Computed values

Within RPBE on rescaled r2SCAN geometries, a substrate-free layer, 2.39 nm thick, parallel to the (0001) plane of MoP (molybdenum monophosphide) (space group No. 187) (15-atomic-layer slab, Mo termination on both surfaces, 300 K, current ∥ [1-100]) (remark: not checked against measurements) is found to have a ballistic conductance per width (Fermi level shifted by -0.2 eV) of 18.8 G₀/nm, a ballistic conductance per width (Fermi level shifted by -0.1 eV) of 19.2 G₀/nm, a ballistic conductance per width (Fermi level shifted by +0.1 eV) of 17.6 G₀/nm and a ballistic conductance per width (Fermi level shifted by +0.2 eV) of 16.8 G₀/nm.
Within PBEsol on rescaled r2SCAN geometries, a substrate-free layer, 1.7 nm thick, parallel to the (100) plane of CuAl2 (copper dialuminide) (space group No. 140) (17-layer slab, Al-terminated on both sides, outermost Al–Al interlayer spacing 1.09 Å before relaxation, transport along [001] at 300 K) (remark: not checked against measurements) is found to have a ballistic conductance per width of 20.2 G₀/nm, a ballistic conductance per cross-sectional area of 0.919 ×10¹⁵ S/m², a ratio to the bulk's ballistic conductance per area of 0.804 and a ratio to the bulk's conductivity (at the same constant relaxation time) of 0.663.
A free-standing 0.72 nm thick (100) film of Cu (space group Fm-3m) (4 atomic layers, 300 K, current along [001]) was studied in PBEsol on rescaled r2SCAN geometries (remark: not checked against measurements), where its ballistic conductance per width equals 10.4 G₀/nm, its ballistic conductance per cross-sectional area equals 1.13 ×10¹⁵ S/m², its ratio to the bulk's ballistic conductance per area equals 1.01 and its ratio to the bulk's conductivity (at the same constant relaxation time) equals 0.932.
A substrate-free layer, 1.83 nm thick, parallel to the (100) plane of ZrN (zirconium(III) nitride) (space group No. 225) (8-monolayer film, J ∥ [001], 300 K) was studied in PBEsol + non-self-consistent spin-orbit coupling on rescaled r2SCAN geometries (remark: not checked against measurements), where its ballistic conductance per width equals 22.2 G₀/nm, its ballistic conductance per cross-sectional area equals 0.945 ×10¹⁵ S/m², its ratio to the bulk's ballistic conductance per area equals 0.898 and its ratio to the bulk's conductivity (at the same constant relaxation time) equals 0.820.
Within RPBE on rescaled r2SCAN geometries, a substrate-free layer, 3.04 nm thick, parallel to the (100) plane of Rh (elemental rhodium) (space group No. 225) (16-monolayer film, J ∥ [011], 300 K) (remark: not checked against measurements) is found to have a ballistic conductance per width (Fermi level shifted by -0.2 eV) of 67.8 G₀/nm, a ballistic conductance per width (Fermi level shifted by -0.1 eV) of 68.6 G₀/nm, a ballistic conductance per width (Fermi level shifted by +0.1 eV) of 70.4 G₀/nm and a ballistic conductance per width (Fermi level shifted by +0.2 eV) of 70.8 G₀/nm.
A free-standing 1.41 nm thick (10-10) film of Ru (space group P63/mmc) (12 atomic layers, both faces Ru-terminated and cut 0.78 Å above the next layer, 300 K, current along [1-210]) was studied in PBEsol on rescaled r2SCAN geometries (remark: not checked against measurements; functionals differ widely on its moments), where its ballistic conductance per width equals 25.2 G₀/nm, its ballistic conductance per cross-sectional area equals 1.39 ×10¹⁵ S/m², its ratio to the bulk's ballistic conductance per area equals 0.948, its ratio to the bulk's conductivity (at the same constant relaxation time) equals 0.685 and its share of the ballistic conductance in the majority spin channel equals 51 %.
Within RPBE on rescaled r2SCAN geometries, a free-standing 1.12 nm thick (100) film of PtSi (space group Pnma) (16 atomic layers, both faces Si-terminated and cut 0.96 Å above the next Pt layer, 300 K, current along [010]) (remark: not checked against measurements) is found to have a ballistic conductance per width of 6.10 G₀/nm, a ballistic conductance per cross-sectional area of 0.416 ×10¹⁵ S/m², a ratio to the bulk's ballistic conductance per area of 0.979 and a ratio to the bulk's conductivity (at the same constant relaxation time) of 0.907.
A free-standing 0.65 nm thick (112) film of TaP (space group I41md) (6 atomic layers, unlike faces with the top one Ta-terminated, 300 K, current along [11-1]) was studied in RPBE on rescaled r2SCAN geometries (remark: not checked against measurements; functionals differ widely on its moments), where its ballistic conductance per width (Fermi level shifted by -0.2 eV) equals 3.07 G₀/nm, its ballistic conductance per width (Fermi level shifted by -0.1 eV) equals 3.50 G₀/nm, its ballistic conductance per width (Fermi level shifted by +0.1 eV) equals 2.89 G₀/nm and its ballistic conductance per width (Fermi level shifted by +0.2 eV) equals 2.79 G₀/nm.